compound; case; theory; remark; result
amorphous phase of In-Ga-Zn-O with 2:1:1 cation stoichiometry; nearest metal to an H on metal at an O vacancy holding one H (charge +1); HSE06 on r²SCAN geometries; "such values missed their lab check; a learned potential made the glass; some sites include a lasting rearrangement of the glass"; "⁶⁷Zn nuclear quadrupole coupling constant C_Q (mean absolute value, 6 sites with Zn in that position) 21.9 MHz; 6-site minimum of the magnitude of C_Q = eQV_zz/h for Zn-67 where the atom in question is Zn 16.3 MHz; largest absolute ⁶⁷Zn NQCC (C_Q) of 6 sites with Zn in that position 33.2 MHz; ⁶⁷Zn C_Q magnitude std. dev. (1σ, 6 Zn sites) 6.0 MHz"
amorphous In-Zn oxide (In:Zn = 1:5); nearest metal to an H on metal at interstitial H (charge -1); r2SCAN meta-GGA; "such values missed their lab check; a learned potential made the glass; most sites probably have a lower form"; "⁶⁷Zn nuclear quadrupole coupling constant C_Q (mean absolute value, 8 sites with Zn in that position) 21.6 MHz; 8-site minimum of the magnitude of C_Q = eQV_zz/h for Zn-67 where the atom in question is Zn 7.9 MHz; largest absolute ⁶⁷Zn NQCC (C_Q) of 8 sites with Zn in that position 29.8 MHz; ⁶⁷Zn C_Q magnitude std. dev. (1σ, 8 Zn sites) 7.7 MHz"
amorphous phase of In-Ga-Zn-O with 5:1:3 cation stoichiometry; "metal with a share of the trapped electrons at interstitial H (charge -1; with two electrons trapped on metals)"; LAK on r²SCAN geometries; "such values missed their lab check; a learned potential made the glass; most sites may ionize in a larger cell; most sites include a lasting rearrangement of the glass; most sites are probably less stable than at charge +1"; "⁶⁷Zn nuclear quadrupole coupling constant C_Q (mean absolute value, 5 sites with Zn in that position) 21.3 MHz; 5-site minimum of the magnitude of C_Q = eQV_zz/h for Zn-67 where the atom in question is Zn 18.4 MHz; largest absolute ⁶⁷Zn NQCC (C_Q) of 5 sites with Zn in that position 23.4 MHz; ⁶⁷Zn C_Q magnitude std. dev. (1σ, 5 Zn sites) 2.5 MHz"
indium zinc oxide (amorphous, 1 In per 3 Zn); "nearest metal to an H on metal at an O vacancy holding one H (charge -1; with two electrons trapped on metals)"; LAK on r²SCAN geometries; "such values missed their lab check; a learned potential made the glass; most sites may ionize in a larger cell; some sites include a lasting rearrangement of the glass; most sites are probably less stable than at charge +1"; "⁶⁷Zn nuclear quadrupole coupling constant C_Q (mean absolute value, 8 sites with Zn in that position) 22.7 MHz; 8-site minimum of the magnitude of C_Q = eQV_zz/h for Zn-67 where the atom in question is Zn 14.4 MHz; largest absolute ⁶⁷Zn NQCC (C_Q) of 8 sites with Zn in that position 34.7 MHz; ⁶⁷Zn C_Q magnitude std. dev. (1σ, 8 Zn sites) 6.9 MHz"
amorphous phase of In-Ga-Zn-O with 1:1:4 cation stoichiometry; nearest metal to an H on metal at interstitial H (charge -1); HSE06 on r²SCAN geometries; "such values missed their lab check; a learned potential made the glass; some sites include a lasting rearrangement of the glass; most sites probably have a lower form"; "⁶⁷Zn nuclear quadrupole coupling constant C_Q (mean absolute value, 10 sites with Zn in that position) 21.4 MHz; 10-site minimum of the magnitude of C_Q = eQV_zz/h for Zn-67 where the atom in question is Zn 9.5 MHz; largest absolute ⁶⁷Zn NQCC (C_Q) of 10 sites with Zn in that position 36.7 MHz; ⁶⁷Zn C_Q magnitude std. dev. (1σ, 10 Zn sites) 8.7 MHz; mean abs(C_Q) of ⁷¹Ga for 4 sites with Ga as that atom 24.4 MHz; lowest absolute value of e²qQ/h (C_Q) for ⁷¹Ga among 4 such sites occupied by gallium 20.9 MHz"
amorphous InGaZnO4 (a-InGaZnO4); metal with a share of the trapped electrons at an O vacancy (charge 0); LAK on r²SCAN geometries; "such values missed their lab check; a learned potential made the glass; some sites may ionize in a larger cell; some sites include a lasting rearrangement of the glass"; "⁶⁷Zn nuclear quadrupole coupling constant C_Q (mean absolute value, 23 sites with Zn in that position) 22.0 MHz; 23-site minimum of the magnitude of C_Q = eQV_zz/h for Zn-67 where the atom in question is Zn 9.5 MHz; largest absolute ⁶⁷Zn NQCC (C_Q) of 23 sites with Zn in that position 50.9 MHz; ⁶⁷Zn C_Q magnitude std. dev. (1σ, 23 Zn sites) 10.6 MHz; size of the quadrupole coupling C_Q of ⁶⁷Zn (mean over the 3 sites where it's bonded to 2 O) 38.8 MHz; size of the quadrupole coupling C_Q of ⁶⁷Zn (mean over the 17 sites where it's bonded to 3 O) 20.7 MHz"
gallium zinc oxide (amorphous, 1 Ga per 5 Zn); "nearest metal to an H on metal at an O vacancy holding one H (charge -1; with two electrons trapped on metals)"; r2SCAN meta-GGA; "such values missed their lab check; a learned potential made the glass; some sites may ionize in a larger cell; most sites are probably less stable than at charge +1"; "⁶⁷Zn nuclear quadrupole coupling constant C_Q (mean absolute value, 5 sites with Zn in that position) 18.5 MHz; 5-site minimum of the magnitude of C_Q = eQV_zz/h for Zn-67 where the atom in question is Zn 10.8 MHz; largest absolute ⁶⁷Zn NQCC (C_Q) of 5 sites with Zn in that position 25.5 MHz; ⁶⁷Zn C_Q magnitude std. dev. (1σ, 5 Zn sites) 6.0 MHz"
amorphous In-Ga-Zn oxide (In:Ga:Zn = 1:1:2); metal atom (of those within 4 Å) whose 1s level changes most at interstitial H (charge +1); r2SCAN meta-GGA; "such values missed their lab check; a learned potential made the glass; some sites include a lasting rearrangement of the glass"; "⁶⁷Zn nuclear quadrupole coupling constant C_Q (mean absolute value, 12 sites with Zn in that position) 22.1 MHz; 12-site minimum of the magnitude of C_Q = eQV_zz/h for Zn-67 where the atom in question is Zn 12.6 MHz; largest absolute ⁶⁷Zn NQCC (C_Q) of 12 sites with Zn in that position 50.0 MHz; ⁶⁷Zn C_Q magnitude std. dev. (1σ, 12 Zn sites) 10.4 MHz"
amorphous phase of In-Ga-Zn-O with 4:2:3 cation stoichiometry; nearest metal to an H on metal at an O vacancy holding one H (charge +1); HSE06 on r²SCAN geometries; "such values missed their lab check; a learned potential made the glass; some sites include a lasting rearrangement of the glass"; "⁶⁷Zn nuclear quadrupole coupling constant C_Q (mean absolute value, 4 sites with Zn in that position) 21.8 MHz; 4-site minimum of the magnitude of C_Q = eQV_zz/h for Zn-67 where the atom in question is Zn 17.0 MHz; largest absolute ⁶⁷Zn NQCC (C_Q) of 4 sites with Zn in that position 27.3 MHz; ⁶⁷Zn C_Q magnitude std. dev. (1σ, 4 Zn sites) 4.9 MHz; mean abs(C_Q) of ⁷¹Ga for 7 sites with Ga as that atom 21.5 MHz; lowest absolute value of e²qQ/h (C_Q) for ⁷¹Ga among 7 such sites occupied by gallium 12.0 MHz"